Calculated properties

[DFT-PBEsol] HfRh2Ga (I4/mmm), neutral Rh monovacancy, vs. pure elements, 32 atoms/cell: defect formation energy = 2.32 eV
[DFT-HSE06] Ca2RhAl3 (P6_3/mmc), neutral Al-on-Rh antisite, vs. pure elements, 36 atoms/cell (remark: doubtful: it includes the strain energy of another functional's geometry): defect formation energy = 1.55 eV
[PET-OMat-S (machine-learned potential)] Zr4GaC2 (Cmcm), neutral Zr monovacancy (4-fold site), vs. pure elements, 42 atoms/cell: defect formation energy = 5.61 eV
[DFT-PBEsol] MoPtNi2 (I4/mmm), neutral Pt monovacancy, vs. pure elements, 32 atoms/cell: defect formation energy = 2.56 eV
[PET-OMat-S (machine-learned potential)] MnSn4Te5 (I4), neutral Te vacancy (next to 1 Mn and 5 Sn), 30-atom cell, from the pure elements (remark: not the ground state): defect formation energy = 1.56 eV
[DFT-PBEsol] CuSn2SeS3 (R-3m), neutral Sn-on-S antisite, 28-atom cell, from the pure elements: defect formation energy = 1.34 eV
[DFT-r2SCAN] RaPdO2 (Cmcm), neutral Pd monovacancy, vs. pure elements, 32 atoms/cell: defect formation energy = 1.26 eV
[SevenNet-l3i5 (machine-learned potential)] Ca2IrPt3Si4 (P-4m2), neutral Ca monovacancy, vs. pure elements, 30 atoms/cell: defect formation energy = 2.88 eV
[PET-OMat-S (machine-learned potential)] La2Ag2SiSn (P3m1), neutral Si vacancy, 24-atom cell, from the pure elements (remark: doubtful: the cells may differ in a second way, such as a distortion that only some of them made, so their differences needn't come from the stated change): defect formation energy = 1.98 eV
[SevenNet-0 (machine-learned potential)] ScCu6Si2 (P4/mmm), neutral Si monovacancy, vs. pure elements, 36 atoms/cell (remark: doubtful: it relaxed to a cell whose proportions differ from the given one's by over 8%): defect formation energy = 1.02 eV
[DFT-PBEsol] Ba2SrCa (P4mm), neutral Ba interstitial, 32-atom cell, from the pure elements: defect formation energy = 1.50 eV
[DFT-PBEsol] BaSrBiF2 (I4mm), neutral Ba monovacancy, vs. pure elements, 25 atoms/cell: defect formation energy = 3.65 eV
[MACE-MPA-0 (machine-learned potential)] MgZn7O8 (Cm), neutral Zn vacancy (site 5 of 7), 32-atom cell, from the pure elements: defect formation energy = 4.56 eV
[PET-OMat-S (machine-learned potential)] Pt3PdSe8, neutral Pd vacancy in a sheet, 48-atom cell, from the pure elements: defect formation energy = 2.87 eV
[PET-OMat-S (machine-learned potential)] K2Mn3S4 (P2/c), neutral Mn monovacancy (site 2 of 2), vs. pure elements, 36 atoms/cell (remark: not the ground state): defect formation energy = 0.60 eV
[PET-OMat-S+D3(BJ) (machine-learned potential)] Cs2MgPb (Cmcm), neutral Pb-on-Mg antisite, vs. pure elements, 32 atoms/cell: defect formation energy = 0.20 eV